Task: estimate the LDA result for a (11-20)-oriented surface of Ir<sub>3</sub>Pt (space group R-3m, no. 166) (5.5 Å slab).
Answer: electronic DOS in a window of about ±0.2 eV centered on the Fermi energy 1.621 states/eV per atom

Task: estimate the PBEsol result for a (001)-oriented surface of NiAuSn<sub>3</sub> (space group P2<sub>1</sub>/c, no. 14) (8.4 Å slab).
Answer: electronic DOS in a window of about ±0.2 eV centered on the Fermi energy 0.378 states/eV per atom

Task: estimate the HSE06 result for a (010)-oriented surface of Ag<sub>3</sub>Cu<sub>4</sub> (space group Cm, no. 8) (5.5 Å slab).
Answer: electronic DOS in a window of about ±0.2 eV centered on the Fermi energy 0.321 states/eV per atom

Q: What does r²SCAN+SOC give for a (110)-oriented surface of Ta<sub>2</sub>VW<sub>3</sub> (space group P4/mmm, no. 123) (4.5 Å slab)?
A: The electronic DOS in a window of about ±0.2 eV centered on the Fermi energy is 1.278 states/eV per atom.

Q: What does LDA give for TaSn (space group P2<sub>1</sub>3, no. 198)?
A: The electronic DOS in a window of about ±0.2 eV centered on the Fermi energy is 0.385 states/eV per atom.

Q: What does HISS give for the (110) surface of ScHf4Rh5 (space group P4/mmm) (4.6 Å film)?
A: The electronic DOS in a window of about ±0.2 eV centered on the Fermi energy is 0.504 states/eV per atom.

Q: What does r²SCAN+SOC give for a (100)-oriented surface of V<sub>2</sub>MoB<sub>4</sub> (space group Immm, no. 71) (7.5 Å slab)?
A: The electronic DOS in a window of about ±0.2 eV centered on the Fermi energy is 0.463 states/eV per atom.

Task: estimate the r2SCAN result for ErTl (space group Pm-3m, no. 221).
Answer: electronic DOS in a window of about ±0.2 eV centered on the Fermi energy 3.667 states/eV per atom, Fermi velocity averaged over the Fermi surface 1.197 10⁵ m/s, spin polarisation of the electronic states near the Fermi level -82.73 % and largest local magnetic moment (spin contribution) 2.697 Bohr magnetons

Q: What does r²SCAN-L give for WCuAl (space group P3112)?
A: The electronic DOS in a window of about ±0.2 eV centered on the Fermi energy is 0.597 states/eV per atom.

Q: What does HSE06 give for a (11-20)-oriented surface of ScCuIn (space group P6<sub>3</sub>/mmc, no. 194) (9.0 Å slab)?
A: The electronic DOS in a window of about ±0.2 eV centered on the Fermi energy is 0.588 states/eV per atom.

Task: estimate the PBEsol+D3(BJ) result for a (101)-oriented surface of Mg<sub>5</sub>Zn<sub>4</sub>Al<sub>4</sub> (space group I4/m, no. 87) (7.6 Å slab) (remark: doubtful).
Answer: electronic DOS in a window of about ±0.2 eV centered on the Fermi energy 0.421 states/eV per atom

Task: estimate the HSE12s result for a (001)-oriented surface of MgZr<sub>3</sub> (space group Pmmn, no. 59) (11.0 Å slab).
Answer: electronic DOS in a window of about ±0.2 eV centered on the Fermi energy 0.683 states/eV per atom

Q: What does r2SCAN give for the (10-10) surface of LaScNi2Ga2 (space group P-3m1) (14.7 Å film) (remark: doubtful: the cells may differ in a second way, such as a distortion that only some of them made, so their differences needn't come from the stated change)?
A: The electronic DOS in a window of about ±0.2 eV centered on the Fermi energy is 0.689 states/eV per atom.

Task: estimate the PBEsol result for a (0001)-oriented surface of MgAg<sub>3</sub>In<sub>3</sub> (space group R-3, no. 148) (11.1 Å slab) (remark: doubtful).
Answer: electronic DOS in a window of about ±0.2 eV centered on the Fermi energy 0.365 states/eV per atom

Task: estimate the HSE06 result for a (100)-oriented surface of ScZrS (space group P4/nmm, no. 129) (9.0 Å slab).
Answer: electronic DOS in a window of about ±0.2 eV centered on the Fermi energy 0.650 states/eV per atom

Q: What does r2SCAN give for the (100) surface of Hf2Ni2Zn3 (space group C2/m) (8.2 Å film)?
A: The electronic DOS in a window of about ±0.2 eV centered on the Fermi energy is 0.699 states/eV per atom.